With ωB97M-V/SMD//B3LYP-D4 with 12 explicit outer waters plus a DLPNO-CCSD(T) correction found without them, we obtain for the aqueous equilibrium [Ti(OH)4(H2O)2] + C6H6O ⇌ [Ti(C6H5O)(OH)3(H2O)] + 2 H2O (ligand, in any protonation state: phenolate) (remark: not checked against measurements, and ωB97M-V/SMD's mean absolute error on binding constants is 1.8 log units) a log10 equilibrium constant (25 °C) of 4.4.
Calculations on a W atom (in Cl3OW; bonded to O and 3 Cl, and to O and Ru of the surface) of reacted WOCl4 (split into Cl3OW (on O and Ru) and Cl (on Ru)) on Ru(0001) slab with an ordered (2×2) overlayer of O adatoms in threefold hcp positions (¼ monolayer) (coverage 0.99 per nm²) with r2SCAN ΔSCF on r2SCAN+rVV10 geometries (remark: not checked against measurements; other products may be lower; less sure for a transition metal in a compound) yield a W 4f7/2 binding energy shift vs. gaseous WOCl$_4$ (reference W bonded to O and 4 Cl) after adding the work function of the surface without the adsorbate of -4.91 eV, an initial-state part of the W 4f7/2 shift (relative to W bonded to O and 4 Cl in gaseous WOCl4, after adding the adsorbate-free surface's work function) of -1.57 eV and a final-state (screening) part of the W 4f7/2 shift (relative to W bonded to O and 4 Cl in gaseous WOCl4, after adding the adsorbate-free surface's work function) of -3.34 eV.
Calculations on C$_\text{O}$ in magnesium oxide with DD-RSH-CAM yield an emission FWHM at 300 K for electron capture in charge state +1 of 0.79 eV.
Calculations on Sr-substituted m-phase ZrO$_2$ (P21/c) with a Sr cation fraction of 6.25% and a compensating O-vacancy fraction of 3.12% (clamped to the polar phase's (001) plane at -2% biaxial strain, in its own lowest orientation, one quasi-random Zr30Sr2O62 cell) with r2SCAN+rVV10 yield a mean Bader charge on Sr atoms of 1.59 e, a mean Bader charge on Zr atoms of 2.67 e and a mean Bader charge on O atoms of -1.34 e.
With transition-state theory on r2SCAN-D4//PBE0-D3(BJ), we obtain for the gas-phase reaction Zn(NEtMe)2 → Zn(NHMe)(NEtMe) + C2H4 (remark: not checked against measurements) a lg(k∞/s⁻¹) at T = 200 °C of -14.6, a lg(k∞/s⁻¹) at T = 300 °C of -9.7 and a lg(k∞/s⁻¹) at T = 400 °C of -6.2.
With r2SCAN+rVV10 + harmonic transition-state theory on rescaled r2SCAN geometries and vibrations, we obtain for hydrogen hopping between interstitial positions in cubic molybdenum (space group Im$\bar{3}$m) (no tunneling) (remark: the same calculation in r2SCAN missed its lab check on activation energies) a log10 diffusivity (m²/s, T = 100 °C) of -8.9, a log10 diffusivity (m²/s, T = 400 °C) of -7.9, a log10 diffusivity (m²/s, T = 800 °C) of -7.5, an effective activation energy of diffusivity, −k$_B$ d(ln D)/d(1/T), at 400 °C of 0.17 eV and a log10 of the diffusion pre-exponential factor D$_0$ (m²/s) at 400 °C of -6.7.
With r2SCAN on r2SCAN+rVV10 geometries, we obtain for the reaction Hf-N + NH3 → Hf-NH2 + H-N of one molecule with one Hf-N bond in Hf$_2$Si$_2$O$_5$N$_2$ (amorphous) (at one 2.33 Å bond picked as typical, with the attacked Hf bonded to 6 O and 1 N, and the leaving N to 1 Si and 3 Hf at angles of 90°, 101° and 114° to the bond) (remark: the same calculation in r2SCAN+rVV10 missed its lab check on reaction energies; a learned potential made the glass; other bonds change too; the search is unsure in glasses with a metal; includes a lasting rearrangement of the glass) a ΔE$_{rxn}$ (vs. free molecule + empty glass, negative = favourable) of 0.53 eV.
With DFT-r2SCAN, we obtain for an O atom (bonded to 2 In and 1 Ga; 3.60 Å from the defect) at interstitial H (charge -1; as a hydroxyl; nearest metals Ga at 2.6 Å, In at 2.6 Å, In at 2.6 Å, In at 2.7 Å and In at 3.2 Å) in amorphous In-Ga-O with In:Ga = 1:1 (remark: not checked against measurements; a learned potential made the glass; it may ionize in a larger cell; metals trap two of the electrons, and in HSE06 such forms are almost never as stable as charge +1; without the cell's charged background, about 0.2 eV higher per unit of positive charge; with the core hole its sign may differ) an initial-state oxygen 1s core-electron binding energy minus its mean value in the film without defects of 0.00 eV and an initial-state O 1s core-level binding energy shift relative to the same atom in the defect-free structure of -0.15 eV.
With ωB97X-D3(BJ), we obtain for gaseous Ni(SiH2Cl)Cl(PF3)3 (remark: a species has a lower, rearranged form) an electric dipole moment of 2.47 D.
Calculations on the gas-phase dissociative electron attachment e⁻ + SnMe3(acac) → SnMe3⁻ + acac (acac: acetylacetonato) with r2SCAN-D4//ωB97X-D3(BJ) (remark: not checked against measurements) yield a thermodynamic energy threshold E$_{thr}$ at 0 K of 1.65 eV.
Calculations on F_O at the 180° (100) domain wall in tetragonal PbTiO$_3$ (with a and b clamped to SrTiO3, charge +1, defect at (0.5, 0.5, 0) of the non-polar parent's cell, one defect per 65 Å² of wall) with HSE06 on r2SCAN+rVV10 geometries (remark: not checked against measurements; uncorrected for its images' field, which can attract the wall) yield a domain-wall binding energy of the defect (positive = bound) of 0.180 eV and an absolute energy difference between the two domains of 0.001 eV.
Calculations on an isolated slab with 3 metal-atom layers built from bulk ferroelectric Pca21 ZrO$_2$ in the (111) orientation (polar axis c, with 4 H2O taken up on each face and 1 × (H⁺ taken off on the positive face and H⁺ added on the negative face) per 46 Å² cell) with LDA on r2SCAN+rVV10 geometries (remark: not checked against measurements) yield a specific surface energy (mean of both faces, relative to the crystal and free H2O at 0 K) of -0.7 J m-2, an energy with respect to the bulk monoclinic (P21/c) phase and isolated H$_2$O at 0 K of -300.7 meV per cation, a ΔE$_{bulk}$ of the parent phase relative to the m-phase (P21/c) of 40.1 meV per cation and a cumulative H$_2$O adsorption energy per cell on the initially bare film (negative if energetically favoured) of -12.435 eV.
Calculations on the gas-phase dissociative ionization e⁻ + SeH(OiPr) → SeH + OiPr⁺ (rearranged) + 2 e⁻ with B2GP-PLYP-D3(BJ)//ωB97X-D3(BJ) (remark: not checked against measurements) yield a thermodynamic energy threshold E$_{thr}$ at 0 K of 7.80 eV.
With scalar-relativistic ωB97M-V, we obtain for the isolated neutral I–Cs diatomic system (lowest electronic state found, relative to the separate atoms) (remark: not checked against measurements) an interaction potential at an internuclear distance of 0.8 Å of 818.4 eV, an interaction potential at an internuclear distance of 0.9 Å of 531.0 eV, an interaction potential at an internuclear distance of 1 Å of 351.1 eV, an interaction potential at an internuclear distance of 1.1 Å of 239.4 eV, an interaction potential at an internuclear distance of 1.2 Å of 167.8 eV and an interaction potential at an internuclear distance of 1.3 Å of 119.9 eV.
With HISS, we obtain for N_O in amorphous In-Ga-Zn-O (In:Ga:Zn = 2:1:2) (mean over sites) (remark: a learned potential made the glass; not checked against measurements, and a related check on crystals missed) an E$_c$ − ε(−1/+1) of 1.05 eV and an ε(−1/+1) − E$_v$ of 2.17 eV.
Calculations on a regular C-C bond with added F near the interface of SiO2 on the polar faces of 4H-SiC (model 4) (1.1 Å into the 4H-SiC from interface 1, the Si face, (0001), of 4H-SiC against SiO2) with HISS (remark: one site in one model; the passivant doesn't stay bonded at the defect; the defect moves or rebonds away from this site; not checked against measurements) yield a F binding energy at fixed charge state q = 0 (free-atom reference, positive = bound) of 1.90 eV.
With HSE06 on r2SCAN geometries, we obtain for an O atom (bonded to 1 In, 1 Ga and 1 Zn; 3.60 Å from the defect) at an O vacancy (charge 0; the missing O was bonded to 1 In and 3 Zn; nearest metals Zn at 1.8 Å, In at 1.9 Å, Zn at 2.3 Å and Zn at 2.7 Å) in low-density amorphous structure of InGaZnO$_4$ at 5.24 grams per cubic centimetre (remark: such values missed their lab check; a learned potential made the glass) a C_Q (e²qQ/h) of ¹⁷O of 4.96 MHz.
With LAK, we obtain for AuCd-type MoPt (r2SCAN structure, axes b < a < c) a ρ₀λ product along a (constant mean free path approximation) of 9.37 ×10⁻¹⁶ Ω m², a resistivity–mean free path product for transport along b, constant-λ approximation of 7.73 ×10⁻¹⁶ Ω m², a (ρ₀λ)_c, constant mean free path of 22.0 ×10⁻¹⁶ Ω m² and a resistivity scaling figure of merit ρλ (constant-λ approximation, from orientation-averaged σ) of 10.7 ×10⁻¹⁶ Ω m².
With optB88-vdW//r2SCAN+rVV10, we obtain for the reaction O-H* + Mo(C6H6)2 → O-Mo(C6H6)(C6H6·H)* on amorphous SiO$_2$ film surface with an areal OH density of 4.1/nm² (1.45 nm² cell) (remark: r2SCAN+rVV10 missed its lab check on barriers; a lower path may exist; a structure isn't fully relaxed; one patch of a glass that a learned potential made; the slab has a lower form) a transition-state energy relative to the separated reactants of -0.42 eV.
With DD-PBE0, we obtain for interstitial H in amorphous In-Ga-Zn oxide (In:Ga:Zn = 3:1:1) (168-atom sample no. 3, Fermi level at the conduction band minimum, against ½H2) (remark: a learned potential made the glass; the activation energy is too high, to judge by measurements; corrected for the glass's own relaxation) a combined formation (lowest) and long-range migration energy, E$_f$ + E$_b$, in the +1 charge state of 0.41 eV.
Calculations on the Al$_\text{Si}$-O$_\text{i}$ associate in silicon (in its lowest form at each charge) with DD-r2SCAN yield an Ω$_{rel}$ for q = +1 with E$_F$ at the valence-band maximum of 8.7 Å^3, a relaxation volume in charge state +1 with the Fermi level at the conduction band minimum of 6.0 Å^3, a (dE_f/dε_∥)_min over orientations, (001) biaxial strain, tension positive, q = +1, E$_F$ = E$_{VBM}$ of -142 meV/%, an upper bound over defect orientations of the formation energy change per unit tensile biaxial strain in the (001) plane, charge +1, Fermi level at VBM of 80 meV/%, a minimum ∂E$_{form}$/∂ε over orientations, uniaxial tension along [110] with lateral relaxation, charge state +1, Fermi level at E$_v$ of -71 meV/% and a max. dE_f/dε over orientations (uniaxial stress ∥ [110], tensile ε > 0, q = +1, E$_F$ = E$_{VBM}$) of 146 meV/%.
With rev-vdW-DF2, we obtain for adsorbed SiCl$_4$ on Si-terminated TaSi$_2$(10$\bar{1}$2) (remark: this method missed its lab check on binding energies) a ΔG$_{ads}$ (harmonic approximation, 200 °C, 10 Pa) of 0.76 eV, a ΔG$_{ads}$ (harmonic approximation, 300 °C, 10 Pa) of 0.99 eV and a ΔG$_{ads}$ (harmonic approximation, 400 °C, 10 Pa) of 1.22 eV.
Calculations on NH3 adsorbed on bare α-Al2O3(1-102) (coverage 0.82 per nm², intact) with r2SCAN+rVV10 yield a net charge of the adsorbed species by Bader partitioning of 0.01 e and an adsorption-induced vacuum level shift of -0.67 eV.
With RPBE//rev-vdW-DF2, we obtain for the surface reaction (CH$_3$)$_3$CNH$_2$_ads → CH$_3$C(CH$_2$)(CH$_3$)NH$_2$_ads + H_ads on TiN(100), N/Ti termination (remark: not checked against measurements) an energy change of the surface reaction, each species adsorbed on its own of 1.00 eV.